Task: estimate the LAK result for tetragonal Sc2ZrPd [P4/mmm, tetragonal] (+0.5% biaxial strain in the (001) plane).
Answer: avg. Fermi velocity vF 3.092 10⁵ m/s

Q: What does HSE06 give for triclinic AgHg2GaSe2S2 [P1, triclinic]?
A: The theoretical direct gap Eg,dir is 0.922 eV.

Q: What does PET-OMat-S (machine-learned potential) give for orthorhombic Mn3Co3Ni2 [Immm, orthorhombic] (+3% biaxial strain in the (100) plane)?
A: The mean atomic volume is 11.8 Å^3/atom.

Task: estimate the MACE-MPA-0 (machine-learned potential) result for tetragonal Cs3FeO4 [I4/mmm, tetragonal] (remark: without LO-TO splitting).
Answer: ω_max(Γ) 555 cm⁻¹

Q: What does LDA give for tetragonal Ti4AgAl5 [P4/mmm, tetragonal] (remark: doubtful: it includes the strain energy of another functional's geometry)?
A: The E_form is -0.37 eV atom⁻¹.

Q: What does HSE06+D3 give for C2H6Hg [P21/c]?
A: The mean atomic volume is 11.2 Å^3/atom.

Q: What does HSE06 give for trigonal In4NAs3 [P3m1, trigonal]?
A: The N(E) within ~0.2 eV of EF is 0.052 states/eV per atom.

Task: estimate the r2SCAN result for monoclinic SnSi3O8 [P2/m, monoclinic].
Answer: cell length a 4.302 Å, cell length b 2.809 Å, cell length c 8.747 Å, volumetric mass density 5.200 g/cm3, avg. NN distance rNN 1.806 Å and angle between the a and c axes of the conventional cell 90.32 °